{"compound": "Zr2Mo3Si4", "space_group": "P21/c", "method": "r2SCAN+SOC", "density of states within about 0.4 eV of the Fermi level [states/eV per atom]": 0.545}
{"compound": "(001) Fe1 La1 Si2 surface", "space_group": "#63", "system": "film 8.0 angstroms in thickness", "method": "HSE12s", "calculated band gap [eV]": 0.00}
{"compound": "BaZn2Bi2", "space_group": "P-3m1", "method": "PBEsol", "density of states within about 0.4 eV of the Fermi level [states/eV per atom]": 0.115}
{"compound": "Ag2 Ca1 Si2", "space_group": "#139", "system": "neutral vacancy on the Ca sublattice (V_Ca), 25-atom supercell", "method": "TASK", "density of states within about 0.4 eV of the Fermi level [states/eV per atom]": 0.319}
{"compound": "Fe2Pd", "space_group": "Fd-3m", "system": "neutral Fe-on-Pd antisite, 24-atom cell, Pd-rich", "method": "r2SCAN", "formation energy [eV]": 0.92}
{"compound": "(100) Cs2 H4 Ni1 surface", "space_group": "#139", "system": "film 15.2 angstroms in thickness", "method": "MS0", "calculated band gap [eV]": 1.28}
{"compound": "(112̄0) In1 Sc1 Zn1 surface", "space_group": "#186", "system": "film 8.9 angstroms in thickness", "method": "PBEsol", "surface energy [J/m²]": 1.41}
{"compound": "Pd1 Tl1 Yb1", "space_group": "#157", "system": "Zn at the Tl position (Zn_Tl), 1/9 substitution", "method": "r2SCAN", "remark": "doubtful", "density of states within about 0.4 eV of the Fermi level [states/eV per atom]": 3.751}
{"compound": "Ca1 Ge2 P2", "space_group": "#12", "method": "rev-vdW-DF2", "volume [Å³ per atom]": 20.8}
{"compound": "Ba2 F6 Mg1", "space_group": "#164", "method": "HSE06", "formation energy [eV per atom]": -3.89}
{"compound": "Sb2 Sc6 Zn1", "space_group": "#189", "system": "neutral Zn antisite on the Sb site (Zn_Sb), 27-atom supercell", "method": "PBEsol", "density of states within about 0.4 eV of the Fermi level [states/eV per atom]": 1.382}
{"compound": "Fe1 O5 Ti2", "space_group": "#2", "method": "AM05", "largest spin moment on one atom [μB]": 3.556}